Simulation summary

r2SCAN+U+rVV10 run on CaO₂V (R3̄m, No. 166) finished: magnetic moment = 0.00 μB/atom
r2SCAN run on BaCuK (P3̄m1, No. 164) finished: magnetic moment = 0.00 μB/atom
HSE06 run on CdCu₂GeSTe₃ (Cm, No. 8) finished: magnetic moment = 0.00 μB/atom
r2SCAN run on AsCuTe (Pnma, No. 62) finished: magnetic moment = 0.00 μB/atom